DFT results

1. Ni5Al3 (Cmmm), off-center O on Ni's site, the 4h Ni site, with the a axis shorter than b: LAK + defect scattering theory (remark: not checked against measurements) residual resistivity in the dilute limit (averaged over directions) 30.8 μΩ cm per at.%
2. a-Al2O3/a-InGaZn4O7 interface with a nearby oxygen vacancy, 2.2 Å from interface 1 on the amorphous InGaZn4O7 side: r2SCAN meta-GGA (remark: one site in one model; a metastable level in HSE06; the glass itself may hold the carrier; a lower structure may be missing; the same calculation in HSE06 missed its lab check) transition level above valence band of amorphous InGaZn4O7 (+2/+1) 1.25 eV
3. gaseous PH2(SiH3), name: (silyl)phosphine: ωB97X-D3(BJ) P-H distance (center to ligand) 1.416 Å, P-Si distance 2.245 Å, H-P-H angle 94 degrees, H-P-Si angle 94 degrees
4. (0001) surface of fluorinated α-Al2O3, 15.3 F atoms/nm², reaction Al(C2H5)* + F* + Zn(C2H5)2(g) → Al(C2H5)2* + ZnF(C2H5)(g) at a top Al atom (originally bonded to 3 O and 3 F), A = 1.37 nm² per surface cell: RPBE//r2SCAN+rVV10 (remark: not checked against measurements) reaction energy of the ligand's uptake 2.64 eV
5. clean W(110), ordered monolayer of the sulfonic acid C8H18O3S (R-SO3H → RSO3* + ½ H2, R = octyl): BEEF-vdW on rev-vdW-DF2 geometries (remark: not checked against measurements; a small difference, which magnifies errors) reaction energy per added molecule (on going from 3.54 to 4.04 per nm², negative if favourable) -2.7 eV, reaction energy per added molecule (on going from 4.04 to 4.72 per nm², negative if favourable) -2.4 eV
6. Ru(0001) slab with H adatoms in threefold fcc sites at full monolayer coverage, Cl atom (in ClF; bonded to F, and to Ru of the surface) of reacted ClF3 (split into ClF2 (on Ru) and F (on Ru)), adsorption density 0.99 nm⁻²: r2SCAN+rVV10 (remark: other products may be lower) bond length Cl-F 1.72 Å, bond length Cl-Ru (to the surface) 2.60 Å, height above the adsorbate-free surface's top heavy atom 2.6 Å
7. tetragonal (P4mm) BaTiO3(001) sandwiched between RuO2-terminated SrRuO3(001) electrodes under short-circuit conditions, 17 cation planes thick, ending in BaO, cubic perovskite SrRuO3 strained to fit the film, abrupt single-domain model, with Sr in place of all the outermost cations at its top interface, polarized away from the top interface: PBEsol on r2SCAN+rVV10 geometries (remark: not checked against measurements; sensitive to spin; a band edge may be pinned at the Fermi level; sensitive to spin in the reference capacitor) shift of the top interface's electron barrier from the stoichiometric interface's 0.06 eV
8. β-Ga2O3, silicon interstitial (Si_i): DD-RSH-CAM (remark: a further charge may be stable; a lower state may be missing; this method missed its lab check) highest stable charge 4 e, lowest stable charge 0.00 e
9. reaction Hacac* → acac* + H* on Co/Si-terminated CoSi(100), Hacac: acetylacetone (enol), acac: acetylacetonate: optB88-vdW//rev-vdW-DF2 (remark: the same calculation in rev-vdW-DF2 missed its lab check) activation barrier from the adsorbed reactant 0.66 eV, energy of the transition state relative to the gas-phase reactant -1.00 eV
10. Ge, tin-fluorine pair (Sn_Ge–F_i), at the measured lattice, charge -1, atom: Ge with 3 Ge at 2.42 to 2.45 Å, 1 Sn at 2.58 Å and 1 F at 2.94 Å, 2.6 Å from the defect: HSE06 ΔSCF on r2SCAN geometries (remark: such values missed their lab check; one k-point can split like atoms by about 0.3 eV) core-level Ge 2p binding-energy shift (relative to the perfect crystal) -0.46 eV
11. wurtzite GaN (P63mc), Hg on Ga's site, net spin 1 μB at charge 0 and 0 μB at charge -1: HISS + one-dimensional multiphonon theory with HSE06 coupling (remark: from an extrapolated curve; near or past the s-wave limit, so it only shows fast capture; such values missed their lab check badly, and real capture can be far faster) direct multiphonon capture cross-section at 300 K (hole capture at charge -1) 3.5e-14 cm²
12. HfSiO4 (I41/amd), Ti on Hf's site, in its lowest form at each charge: r2SCAN meta-GGA (remark: not checked against measurements) relaxation volume (charge -2, Fermi level at the valence band top) 6.2 Å³, relaxation volume (charge -2, Fermi level at the conduction band bottom) -1.7 Å³